Calculated properties

Formula, Method, Oxygen coverage [ML]
oxygen adsorbed on Ni(111) after dosing 30 L O2 at 400 K, kinetic Monte Carlo on r²SCAN (VASP), 0.39